Calculated properties

r²SCAN run on CoPtHg8 (No. 221) finished: net moment = 0.00 μB per atom
r²SCAN run on Cu3Cd2Zn2GaAl2Te8Se2 (No. 5) finished: net moment = 0.00 μB per atom
HSE06+D3 run on Cs6Mg5As4S2 (No. 72) finished: net moment = 0.00 μB per atom
HSE run on La4Ir2O9 (No. 150) finished: net moment = 0.00 μB per atom
r²SCAN run on LiWO2 (No. 2) finished: net moment = 0.00 μB per atom
r²SCAN run on Sc2Zr3N5 (I4/mmm) finished: net moment = 0.00 μB per atom
r²SCAN+rVV10 run on Mg4W3Mo2N10H2 (Cmcm) finished: net moment = 0.00 μB per atom
r²SCAN run on CeGeAsO6 (No. 149) (remark: the magnetic order is undecided) finished: net moment = 0.11 μB per atom
r²SCAN+rVV10 run on Ba2PtH4 (No. 59) finished: net moment = 0.00 μB per atom
HSE run on Li2LaGeN3 (C2/m) finished: net moment = 0.00 μB per atom
r²SCAN run on half-Heusler FeTiTe finished: net moment = 0.00 μB per atom
r²SCAN run on BaZnO2 (barium zincate) (No. 122) finished: net moment = 0.00 μB per atom
r²SCAN run on CaZnMoO5 (C2/m) finished: net moment = 0.00 μB per atom
r²SCAN+U run on Ca3NiMnO6 (No. 167) (remark: the magnetic order is undecided) finished: net moment = 0.09 μB per atom
r²SCAN+rVV10 run on Rb15Ag8Tb8CuCl48 (No. 42) (remark: 4f moments left out) finished: net moment = 0.00 μB per atom
vdW-DF3-opt2 run on Na2(NH3)2Te (C2/m) finished: net moment = 0.00 μB per atom